RuAl₂ (Fm3̄m), using the PtAl₂ cell parameters
functional: PBEsol+DMFT
highest long-lived on-site d-electron moment in the paramagnetic (PM) phase: 0.043 μ_B
largest instantaneous d-shell moment m_inst: 1.362 μ_B
mass enhancement m*/m: 1.098

B2 RuGa (Pm3̄m), (001) in-plane biaxial strain of -1.5%
functional: PBEsol+DMFT
highest long-lived on-site d-electron moment in the paramagnetic (PM) phase: 0.160 μ_B
largest instantaneous d-shell moment m_inst: 1.463 μ_B
mass enhancement m*/m: 1.229

HfFe2 (Fd-3m)
functional: PBEsol+DMFT
highest long-lived on-site d-electron moment in the paramagnetic (PM) phase: 0.739 μ_B
largest instantaneous d-shell moment m_inst: 1.934 μ_B
mass enhancement m*/m: 1.894

CoPd3 (Cmmm)
functional: PBEsol+DMFT
highest long-lived on-site d-electron moment in the paramagnetic (PM) phase: 1.914 μ_B
largest instantaneous d-shell moment m_inst: 2.000 μ_B